Computed values

Crystal	Space group	System	Functional	Remark	Heat of formation [eV per atom]
Ba2CaF6 (barium calcium fluoride)	Immm	-	r2SCAN meta-GGA	-	-4.2
YRhAl4Ge2 (yttrium rhodium aluminum germanide)	R-3m	-	r²SCAN+D3(BJ)+SOC	doubtful: it includes the strain energy of another functional's geometry	-0.7
Ag2AlGaTe4 (silver aluminum gallium telluride)	P2_1	-	r²SCAN-L	doubtful: it includes the strain energy of another functional's geometry	-0.3
intermetallic Ru2Ir2CuAl3	R-3m	-	DFT (PBEsol)	-	-0.5
CdZn2HgTe4	I-4	-	HSE06 hybrid DFT	-	-0.5
Sn2Se3 (tin selenide)	R-3m	2D form, 1L	r2SCAN meta-GGA	doubtful: it includes the strain energy of another functional's geometry	-0.4
ZnBi2O4 (zinc bismuth oxide)	C2/m	-	r²SCAN+rVV10	-	-1.4
Ga2AlNAs2	Cm	-	MACE-MPA-0 (machine-learned potential)	-	-0.4